DFT results

Task: estimate the scalar-relativistic r²SCAN result for an isolated pair of neutral Xe and Os atoms (lowest electronic state found, head-on collision, by centre-of-mass energy) (remark: not checked against measurements; lacks spin-orbit coupling, which matters here).
Answer: distance of closest approach (at 1 eV) 2.385 Å, distance of closest approach (at 3 eV) 2.118 Å, distance of closest approach (at 10 eV) 1.830 Å, distance of closest approach (at 30 eV) 1.568 Å and distance of closest approach (at 100 eV) 1.280 Å